According to r²SCAN+rVV10, the etch step (*O)3Si(OCH3) + HF(g) + NH3(g) → (*O)3SiF + CH3OH(g) + NH3(g) (HF replacing OCH3, with NH3 as the proton's relay) on α-SiO2 (cristobalite) (101) functionalized with 4.9 OCH3 groups per nm² (1.63 nm² slab model) has a computed gap of the thin slab with its surface states (before the step) of 6.24 eV and a computed gap of the thin slab with its surface states (after the step, with any gaseous product gone) of 6.23 eV.